Crystal  Case  Method  Remark  Result
amorphous InGaZnO4 with a low mass density of 4.75 g cm⁻³  O atom (bonded to 1 In and 2 Zn at 1.87 to 2.04 Å), defect-free, quenched sample 5  HSE06 on r²SCAN geometries  such values missed their lab check; a learned potential made the glass  ¹⁷O QCC (C_Q) 5.66 MHz
amorphous SiO2 surface carrying 4.1 × 10¹⁴ OH/cm²  band of the antisymmetric Si-O stretch of O bonded to two Si (mixed with the bend of OH bonded to Si; one mode per cell) at the reacting site before the step O-H* + O-SiMe2(NMe2)* → (O)2SiMe2* + HNMe2 (earlier: SiMe2(NMe2)2 binds at O-H and loses NMe2 as HNMe2), 1.5 nm² cell  rev-vdW-DF2  such values missed their lab check in r2SCAN+rVV10; one small patch, and a learned potential made the glass  vibrational frequency in the harmonic approximation 1016 cm-1